{"formula": "ZrPd9Sb2", "sg": "P4/mmm", "case": "neutral Pd vacancy (site 3 of 4), 24-atom cell, from the pure elements", "xc": "HSE", "remark": "doubtful: it includes the strain energy of another functional's geometry", "defect formation energy [eV]": 1.42}
{"formula": "Hf2Zr2VS10", "sg": "C2/m", "case": "Ti substituting for Zr, 1 in 4", "xc": "r2SCAN+D3(BJ)", "total spin magnetic moment of the cell [μ_B]": 2, "maximum site-projected spin moment [μ_B]": 1.092}
{"formula": "Ru4Ni", "sg": "Immm", "case": "(010) surface, 5.5 Å film", "xc": "r2SCAN+rVV10", "work function [eV]": 4.98}
{"formula": "Zn4Pd2Pt3(11-20) surface", "sg": "P-3m1", "case": "film thickness 6.4 Å", "xc": "BLYP", "DOS near E_F (about ±0.2 eV) [states/eV per atom]": 0.347}
{"formula": "YIr4Ge6", "sg": "I-42m", "case": "(100) surface, 9.9 Å film", "xc": "HISS", "remark": "doubtful: it includes the strain energy of another functional's geometry", "specific surface energy [J/m²]": 2.05}
{"formula": "ordered Sn0.5Ge0.5Te", "sg": "Pmc21", "case": "atomically thin sheet, thickness of 3 layers", "xc": "HSE", "calculated band gap [eV]": 0.59}
{"formula": "ordered In0.8Ga0.2As0.6Sb0.4(010) surface", "sg": "Cm", "case": "film thickness 6.6 Å", "xc": "SOGGA", "electron affinity χ [eV]": 4.46}
{"formula": "As2S2Se", "sg": "P21/c", "case": "atomically thin sheet, 1L", "xc": "HSE06+D3", "cleavage energy [J/m²]": 0.20}